wurtzite GaN (space group P63mc), Li on Ga's site next to interstitial Li, charge 0, spin 1/2, about Cs symmetry, nucleus: Li with 3 N at 1.96 to 2.05 Å, 1 Li at 2.03 Å and 4 Ga at 2.43 to 2.62 Å, part of the defect, 1.96 Å from the atom with the most spin / r²SCAN on HSE06 geometries / ⁷Li isotropic hyperfine coupling constant 5.46 MHz / lithium-7 axial hyperfine parameter (A∥ − a$_{iso}$)/2 3.39 MHz / C$_{Q}$(⁷Li) -0.28 MHz / spin-up minus spin-down electron count in the atom's Voronoi cell 0.022 electrons